Computed values

bare Co(0001) substrate, ordered monolayer of the thiol C8H18S (R-SH → RS* + ½ H2, R = octyl), 4.76 molecules/nm², 1 per cell by optB88-vdW on rev-vdW-DF2 geometries (remark: this kind of calculation missed its lab check; such changes were mostly too negative; noisy by about 0.05 eV) => Φ_coated − Φ_uncoated -1.84 eV
hydroxyl-covered (0001) plane of α-phase Al2O3 with 15.3 × 10¹⁴ bridging OH groups per cm², ordered monolayer of the silanetriol C11H26O3Si (O-H* + R-Si(OH)3 → O-Si(OH)2R* + H2O, R = undecyl), 5.11 molecules/nm², 1 per cell by rev-vdW-DF2 (remark: this kind of calculation missed its lab check; such changes were mostly too negative; the silanes aren't cross-linked) => Φ_coated − Φ_uncoated (step in E_vac at zero band bending) 0.94 eV
bare rutile TiO2(110), ordered monolayer of the thiol C18H38S (R-SH → RS* + H*, R = octadecyl, H* on a surface anion), 5.23 molecules/nm², 2 per cell by rev-vdW-DF2 (remark: this kind of calculation missed its lab check; sensitive to the slab's thickness; such changes were mostly too negative; not every molecule is bonded to the surface; protons moved, so the layer isn't quite the equation's product) => Φ_coated − Φ_uncoated (step in E_vac at zero band bending) -0.92 eV
(001) face of bare monoclinic WO3, ordered monolayer of the phosphonic acid C10H6F17O3P (R-PO(OH)2 → RPO3H* + H*, R = 1H,1H,2H,2H-perfluorodecyl, H* on a surface anion), 1.84 molecules/nm², 1 per cell by optB88-vdW on rev-vdW-DF2 geometries (remark: this kind of calculation missed its lab check; such changes were mostly too negative; protons moved, so the layer isn't quite the equation's product) => Φ_coated − Φ_uncoated (step in E_vac at zero band bending) -0.63 eV
bare W(110), ordered monolayer of the thiol C12H23F3S (R-SH → RS* + ½ H2, R = 12,12,12-trifluorododecyl), 3.54 molecules per nm², 1 per cell by rev-vdW-DF2 (remark: this kind of calculation missed its lab check; such changes were mostly too negative) => Φ_coated − Φ_uncoated -1.54 eV
bare Ru(0001) substrate, ordered monolayer of the phosphonic acid C4H11O3P (R-PO(OH)2 → RPO3* + H2, R = butyl), 4.54 molecules/nm², 2 per cell by BEEF-vdW on rev-vdW-DF2 geometries (remark: this kind of calculation missed its lab check; such changes were mostly too negative) => Φ_coated − Φ_uncoated -0.98 eV
bare monoclinic HfO2(-111), ordered monolayer of the phosphonic acid C6H7O3P (R-PO(OH)2 → RPO3H* + H*, R = phenyl, H* on a surface anion), 2.29 molecules per nm², 1 per cell by optB88-vdW on rev-vdW-DF2 geometries (remark: this kind of calculation missed its lab check; such changes were mostly too negative; protons moved, so the layer isn't quite the equation's product) => Φ_coated − Φ_uncoated (step in E_vac at zero band bending) -1.42 eV
bare wurtzite ZnO(10-10), ordered monolayer of the thiol C18H38S (R-SH → RS* + H*, R = octadecyl, H* on a surface anion), 3.98 molecules/nm², 2 per cell by BEEF-vdW on rev-vdW-DF2 geometries (remark: this kind of calculation missed its lab check; such changes were mostly too negative) => Φ_coated − Φ_uncoated (step in E_vac at zero band bending) -0.66 eV
bare Ta(110), ordered monolayer of the thiol C4H10S (R-SH → RS* + ½ H2, R = butyl), 3.72 molecules per nm², 2 per cell by optB88-vdW on rev-vdW-DF2 geometries (remark: this kind of calculation missed its lab check; such changes were mostly too negative; noisy by about 0.05 eV) => Φ_coated − Φ_uncoated -2.13 eV
Ge(100)-(2×1):H with one H per dimer Ge, ordered monolayer of the alkene C13H26 (Ge-H* + R-CH=CH2 → Ge-CH2CH2R*, R = undecyl), 3.13 molecules/nm², 1 per cell by optB88-vdW on rev-vdW-DF2 geometries (remark: this kind of calculation missed its lab check; such changes were mostly too negative) => Φ_coated − Φ_uncoated (step in E_vac at zero band bending) -0.60 eV
bare Mo(110) substrate, ordered monolayer of the amine C18H39N (R-NH2 → RNH2*, R = octadecyl), 4.77 molecules/nm², 1 per cell by optB88-vdW on rev-vdW-DF2 geometries (remark: this kind of calculation missed its lab check; such changes were mostly too negative; noisy by about 0.05 eV) => Φ_coated − Φ_uncoated -2.75 eV
bare Cu(111) substrate, ordered monolayer of the alcohol C8H18O (R-OH → RO* + ½ H2, R = octyl), 4.55 molecules/nm², 1 per cell by rev-vdW-DF2 (remark: this kind of calculation missed its lab check; such changes were mostly too negative) => Φ_coated − Φ_uncoated -1.64 eV